Simulation summary

Mn₂PtNi in Pmmm, orthorhombic; PBEsol; formation energy per atom: -0.05 eV atom⁻¹
CsCl-type silver monochloride; PBE; formation energy per atom: -0.30 eV atom⁻¹ [experimental value: AgCl (cubic, Fm-3m): formation enthalpy = -127 kJ/mol (298 K)]
TiPdNi2Si4 in Pm; PBEsol; formation energy per atom: -0.52 eV atom⁻¹
CaMn₂O₃ in Cmmm, orthorhombic; PBE; formation energy per atom: -1.86 eV atom⁻¹
BeSiCSe, two-dimensional structure; PET-MAD-S 1.6 (machine-learned potential); formation energy per atom: 0.25 eV atom⁻¹
Mg₂CdSe₂S in Cmc2₁, orthorhombic; PBEsol; formation energy per atom: -1.05 eV atom⁻¹
AgCu₂Br₃ in I4̄m2, tetragonal; r²SCAN+D4 (remark: doubtful: it includes the strain energy of another functional's geometry); formation energy per atom: -0.47 eV atom⁻¹
HfN (hafnium(III) nitride) in P6₃/mmc, hexagonal; r2SCAN (remark: doubtful: it includes the strain energy of another functional's geometry); formation energy per atom: -1.85 eV atom⁻¹ [experimental value: HfN (cubic, Fm-3m): formation enthalpy = -373.6 kJ/mol (298 K)]
ZrSSe in P3m1, trigonal; LDA; formation energy per atom: -1.52 eV atom⁻¹
ScInGa₂O₆ in P3̄m1, trigonal; PBEsol; formation energy per atom: -2.30 eV atom⁻¹
Sr₂Ti₂Bi₂OF₂ in I4/mmm, tetragonal; SevenNet-0 (machine-learned potential); formation energy per atom: -2.12 eV atom⁻¹
InPd₆Au in P4/mmm, tetragonal; r2SCAN; formation energy per atom: -0.28 eV atom⁻¹
PtPdNi2Ge4 in Pm; PBEsol; formation energy per atom: -0.42 eV atom⁻¹
ordered NaCl₀.₈Br₀.₂ in I4/mmm, tetragonal; r2SCAN; formation energy per atom: -2.05 eV atom⁻¹
SnGe₂S₃ in P3m1, trigonal; SevenNet-l3i5 (machine-learned potential) (remark: doubtful: it relaxed to a cell whose proportions differ from the given one's by over 8%); formation energy per atom: -0.28 eV atom⁻¹
Sn₃SSeTe in C2, monoclinic, C2 configuration, 71% heteroatomic pairs; PBE; formation energy per atom: -0.35 eV atom⁻¹
YAgSb₂ in P4/nmm, tetragonal; SevenNet-l3i5 (machine-learned potential); formation energy per atom: -0.63 eV atom⁻¹
ordered LiGa₀.₅Al₀.₅O₂ in Pc, monoclinic; SevenNet-0 (machine-learned potential); formation energy per atom: -2.42 eV atom⁻¹
Cu₃TaAs₂I₂ in Cmm2, orthorhombic; PET-MAD-S 1.6 (machine-learned potential); formation energy per atom: -0.15 eV atom⁻¹
Pd2AuIn in Fm-3m; LDA; formation energy per atom: -0.42 eV atom⁻¹
Ge₂Ga₂Te₅ in P3̄m1, trigonal; r²SCAN+rVV10 (remark: doubtful: it includes the strain energy of another functional's geometry); formation energy per atom: -0.13 eV atom⁻¹
WS3 in P6/mmm; rVV10 (remark: doubtful: it includes the strain energy of another functional's geometry); formation energy per atom: -0.14 eV atom⁻¹
ordered Sn₀.₅Ge₀.₂₅Si₀.₂₅ in P4̄m2, tetragonal; PBEsol; formation energy per atom: 0.09 eV atom⁻¹
ordered Cd₀.₅Mg₀.₅Se in P3m1, trigonal; MACE-MPA-0+D3(BJ) (machine-learned potential); formation energy per atom: -0.91 eV atom⁻¹